Calculated properties

(11-20)-oriented Al3B2As5 surface in #160, 7.5 Å thin film by HSE06 hybrid DFT → surface energy 0.60 J/m2
Ta2PtS6 in #12, Br incorporated on the S sublattice (site 2 of 3), 1 out of 18 by r²SCAN+D3(BJ) → lattice constant a 12.02 Å, lattice constant b 3.292 Å, lattice constant c 10.06 Å, mean distance from the doped site to its 3 nearest neighbours 2.644 Å, change in volume per atom 1.886 %
Sb10Se3 in #166, P incorporated on the Se sublattice (6-fold site), 1 out of 12 by PET-OMAD-S (machine-learned potential) (remark: doubtful: it includes the strain energy of another functional's geometry) → substitution energy 0.71 eV
Co5MoTi6 in #71, Nb incorporated on the Ti sublattice (8-fold site), 1 out of 12 by DFT (PBEsol) → density of states within about 0.4 eV of the Fermi level 0.953 states/eV per atom, spin polarisation near the Fermi level 10.69 %, largest spin moment on one atom 0.661 μB